DFT results

PBEsol+DMFT run on SrZrPd2 (space group P4/mmm) finished: largest paramagnetic-state d-shell local moment at long times = 0.000 Bohr magnetons, max. instantaneous d moment = 0.693 Bohr magnetons, quasiparticle mass renormalisation = 1.005
HSE06 run on Pb6Se5 (space group C2/m), (010) surface, 6.3 Å film finished: calculated energy band gap = 0.26 eV